{"compound": "monoclinic HfO2", "space_group": "P21/c", "system": "Mn on Hf's site, charge -2, spin 5/2, about C1 symmetry, nucleus: Mn with 7 O at 2.09 to 2.44 Å, part of the defect and with the most spin", "method": "DD-PBE0 on HSE06 geometries", "remark": "transition-metal guests' couplings missed their lab check; the orbital term is left out, and may be large", "⁵⁵Mn isotropic hyperfine coupling constant [MHz]": -165, "dipolar part T of the ⁵⁵Mn hyperfine interaction (A∥ = a_iso + 2T) [MHz]": -0.77}